Relaxed structures from a DFT study of the aqueous cleavage of the Ge-H bond of GeH(SiH3)2-H (a cluster model of SiGe) by acid hydrolysis with H3O⁺; 3 further explicit waters

They can include metastable forms and fragments. Learned potentials proposed many of the starting structures.

The reactants' complex (1 Ge, 17 H, 4 O and 2 Si atoms, charge +1, singlet), relaxed in B3LYP-D4 in a continuum of water:
24
pbc="F F F"
Si -1.156 -1.362 2.071
Ge -1.977 -0.503 -0.004
Si -1.062 -1.705 -1.858
H -3.517 -0.638 -0.027
O 0.308 1.642 -2.279
O 2.626 -1.056 0.02
O 0.338 1.978 1.893
O 1.756 1.36 -0.167
H -1.657 -2.747 2.266
H -1.603 -0.532 3.22
H 0.33 -1.403 2.064
H -1.654 1.002 -0.128
H -1.545 -1.151 -3.15
H 0.421 -1.648 -1.838
H -1.478 -3.13 -1.774
H -0.615 1.8 -2.019
H 0.562 2.422 -2.799
H 1.18 1.464 -1.005
H 2.018 -1.626 0.52
H 3.459 -1.082 0.519
H 0.592 2.833 2.278
H -0.592 2.085 1.63
H 2.074 0.392 -0.082
H 1.191 1.604 0.65

The products' complex (1 Ge, 17 H, 4 O and 2 Si atoms, charge +1, singlet), relaxed in B3LYP-D4 in a continuum of water:
24
pbc="F F F"
Si -1.024 1.866 3.03
Ge -1.623 0.714 1.015
Si -1.658 -1.689 1.008
H 2.234 1.371 -2.445
O -0.443 0.172 -2.491
O 1.969 -0.131 0.346
O -0.17 1.186 -0.162
O 1.288 -1.844 -1.713
H 0.277 1.339 3.509
H -0.918 3.319 2.753
H -2.081 1.609 4.039
H -2.787 1.354 0.241
H -1.718 -2.171 -0.394
H -2.857 -2.139 1.757
H -0.429 -2.192 1.667
H 1.926 -0.575 1.208
H 0.18 -0.583 -2.363
H -0.062 0.705 -3.207
H 2.869 1.723 -2.674
H 1.825 -0.841 -0.324
H 0.714 0.732 0.106
H -0.323 0.868 -1.131
H 1.999 -2.137 -2.306
H 0.816 -2.656 -1.466
